formula  symmetry  system  theory  remark  result
NaCaLaBr6  No. 143  -  PBEsol  -  energy of formation -2.1 eV per atom
Fe3GaAl2  No. 123  -3.6% biaxial strain in the (001) plane  PBEsol  -  volume 11 Å³ per atom
ZrSn2S4Se2  P3m1  +1.5% uniaxial strain along [11-20]  rVV10  -  lowest optical phonon at the zone centre (negative if imaginary) 21.22 cm⁻¹
Sr2CaSbBrCl2  No. 123  -  PBEsol+D3  doubtful: the cell and its end members may not have kept one structure  energy of mixing from Sr2CaSbBr3 and Sr2CaSbCl3 in the P4/mmm structure 2.518 meV/atom
SrMg2Y  No. 123  -  MACE-MPA-0 (machine-learned potential)  -  elastic constant C44 24.57 GPa; Poisson's ratio (Hill average) 0.250
NaMgAgF6  No. 149  -  SevenNet-l3i5 (machine-learned potential)  -  bulk modulus 34 GPa
BaK2SnS2Se2  No. 5  -  r2SCAN  -  calculated smallest direct gap 2.582 eV
BaNi2Si  No. 166  -  PBEsol  -  elastic constant C13 36.50 GPa; elastic constant C33 121.5 GPa; elastic constant C44 11.85 GPa; Drude plasma energy (mean over directions) 5.119 eV; Drude plasma energy (in the basal plane) 6.036 eV; Drude plasma energy (along c) 2.397 eV
Cs2NaGaH6  No. 225  -  DD-RSH-CAM  -  calculated smallest direct gap 3.660 eV
TaVPt2Al2  P-4m2  -  vdW-DF-C09  -  volume 18 Å³ per atom
KAgTe  No. 187  -  PET-MAD-S 1.6 (machine-learned potential)  -  energy of formation -0.8 eV per atom
Hf2NbBi  P4/mmm  -  PBEsol  -  lowest optical phonon at the zone centre (negative if imaginary) 94.78 cm⁻¹